Simulation summary

At the DFT (r2SCAN) level, the complex formed by a N vacancy and Ga-site Mg in wurtzite GaN (charge state 0) (remark: such values missed their lab check, which had only other elements) shows an initial-state Ga 2p BE shift vs. pristine bulk (one atom, 2.4 Å from defect center) of 0.59 eV, a mean initial-state Ga 2p binding energy shift of 2 atoms at 2.5 Å from the defect centre, relative to the pristine crystal of 0.60 eV and a mean initial-state Ga 2p binding energy shift of 3 atoms at 4.0 Å from the defect centre, relative to the pristine crystal of -0.14 eV.
At the DFT (r2SCAN) level, interstitial N in zinc-blende GaAs [F-43m] (charge -1) (remark: such values missed their lab check, which had only other elements; one k-point can split like atoms by about 0.3 eV) shows an initial-state ΔE_B(Ga 2p), defective minus perfect crystal, for a single atom 1.9 Å from the defect centre (lower signed value of 2 site types there) of -0.92 eV, an initial-state Ga 2p core-level binding energy shift relative to the pristine crystal for an atom 1.9 Å from the defect center (higher value of 2 inequivalent site types at that distance) of -0.81 eV, a mean initial-state Ga 2p binding energy shift of 2 atoms at 3.4 Å from the defect centre, relative to the pristine crystal of -0.74 eV and a mean initial-state Ga 2p binding energy shift of 2 atoms at 3.8 Å from the defect centre, relative to the pristine crystal of -0.24 eV.
According to DFT (r2SCAN), Ge on Ga's site in β-Ga2O3 [C2/m] (charge +1, on the Ga site with 4 O at 1.84 to 1.87 Å) (remark: such values missed their lab check, which had only other elements) has an initial-state Ga 2p BE shift vs. pristine bulk (one atom, 3.0 Å from defect center) of 0.51 eV, an initial-state Ga 2p BE shift vs. pristine bulk (one atom, 3.1 Å from defect center) of 0.51 eV, an initial-state ΔE_B(Ga 2p), defective minus perfect crystal, for a single atom 3.3 Å from the defect centre (lower signed value of 2 site types there) of 0.36 eV, an average initial-state Ga 2p core-level shift (CLS, binding-energy scale) from pristine bulk for 2 atoms in the shell 3.3 Å from the defect center, higher in value of the shell's 2 environments of 0.42 eV and a mean initial-state Ga 2p binding energy shift of 2 atoms at 3.4 Å from the defect centre, relative to the pristine crystal of 0.43 eV.
According to DFT (r2SCAN), Al on Ga's site next to Al on Zn's site in InGaZnO4 [P2/m] (Ga and Zn ordered in rows, charge +1) (remark: such values missed their lab check, which had only other elements) has an initial-state ΔE_B(Ga 2p), defective minus perfect crystal, for a single atom 2.8 Å from the defect centre (lower signed value of 2 site types there) of 0.39 eV, an initial-state Ga 2p core-level binding energy shift relative to the pristine crystal for an atom 2.8 Å from the defect center (higher value of 2 inequivalent site types at that distance) of 0.56 eV, an initial-state Ga 2p BE shift vs. pristine bulk (one atom, 3.6 Å from defect center) of 0.55 eV, an initial-state Zn 2p BE shift vs. pristine bulk (one atom, 3.6 Å from defect center) of 0.44 eV, an initial-state ΔE_B(Zn 2p), defective minus perfect crystal, for a single atom 4.3 Å from the defect centre (lower signed value of 2 site types there) of 0.34 eV and an initial-state Zn 2p core-level binding energy shift relative to the pristine crystal for an atom 4.3 Å from the defect center (higher value of 2 inequivalent site types at that distance) of 0.46 eV.